Task: estimate the r2SCAN result for BaMnP in P4/nmm.
Answer: density of states within about 0.2 eV of the Fermi level 0.551 states/eV per atom, spin polarisation near the Fermi level -32.04 % and largest spin moment on one atom 2.038 μB

Q: What does HISS give for Ta2WSi2 in P4/mbm?
A: The density of states within about 0.2 eV of the Fermi level is 0.368 states/eV per atom.

Q: What does HSE06 give for a (100) slab of rhodium(III) oxide(II) (slab thickness = 14.5 Å)?
A: The calculated band gap is 2.17 eV.
When bulk Rh2O3 (I, R-3c) is measured, the band gap is 1.4 eV.

Q: What does PBEsol+DMFT give for a neutral Se vacancy (V_Se) (next to 1 Ag and 3 Sn) in Ag2CoSn3Se8 in R-3m (periodic cell with 28 atoms)?
A: The largest lasting moment of a d shell in the paramagnet is 0.893 μB and the largest instantaneous moment of a d shell is 1.579 μB.

Task: estimate the r2SCAN+D3(BJ) result for a sheet of Sn5S8Se2 in C2/m (1L).
Answer: energy of formation -0.49 eV per atom

Task: estimate the r2SCAN result for a neutral Si vacancy (V_Si) (site 2 of 7) in GeSi5 in C222 (periodic cell with 48 atoms).
Answer: mean outward shift of the defect site's first shell of neighbours -0.154 Å and largest shift of a host atom 0.293 Å

Task: estimate the SCAN result for Br substituting for I (next to 2 Mg and 1 Sr) in a sheet of SrMg2I6 (1 in 18).
Answer: electron affinity 2.69 eV

Q: What does EAM (force field) give for the Au3Ag4(010) surface in Immm (slab thickness = 4.1 Å)?
A: The surface energy is 1.02 J/m².